DFT results

When Hg4SeS3 (#215) is calculated with r²SCAN, the magnetization M is 0.0 μB/atom.

When MoSi2-type Hf2Cu is calculated with r²SCAN, the magnetization M is 0.0 μB/atom.

When V2Fe3Si (#141) is calculated with r²SCAN, the magnetization M is 1.0 μB/atom.

When Ca2RuGe2 (#12) is calculated with r2SCAN+rVV10, the magnetization M is 0.0 μB/atom.

We ran r²SCAN on AgCdSeF (#51) and found that its magnetization M is 0.0 μB/atom.

When U2Ni3Si6 (#65) is calculated with r²SCAN, the magnetization M is 0.0 μB/atom.

We ran r²SCAN on Sr5Ge2N6 (C2/c) and found that its magnetization M is 0.0 μB/atom.

We ran r²SCAN on SrFe4As12 skutterudite (remark: the magnetic order is undecided) and found that its magnetization M is 0.0 μB/atom.